rhombohedral Hf4C3 (R-3m); r2SCAN; volume-specific absorption cross-section σ_abs/V of a small sphere in H₂O (400–700 nm) 15 μm²/μm³; volume-specific absorption cross-section σ_abs/V of a small sphere in H₂O (700–1350 nm) 6.5 μm²/μm³
triclinic PtAu2In4 (P-1); r2SCAN; ε2 at 0.5 eV excluding the intraband (Drude) term 73; ε2 at 0.75 eV excluding the intraband (Drude) term 47; ε2 at 1 eV excluding the intraband (Drude) term 36; ε2 at 1.25 eV excluding the intraband (Drude) term 30; ε2 at 1.5 eV excluding the intraband (Drude) term 25; ε2 at 2 eV excluding the intraband (Drude) term 20
CsLi2OsCl8 (P-1); r2SCAN+rVV10; electron m* at 2° relative to the c axis 14 m0
BiCoOsO6 (P312); r2SCAN+U; total magnetic moment per atom 0.2 μB/atom